* amorphous InGaZnO4 of low density (5.24 g/cm³), mean spectrum of 8 random O atoms, defect-free, quenched sample 7, 1 eV broadening, energy scale calibrated to ZnO's measured peak: r2SCAN with half a core hole (remark: not checked against measurements; a learned potential made the glass) oxygen K-shell absorption cross-section σ at the spectrum's only peak 1.07 Mb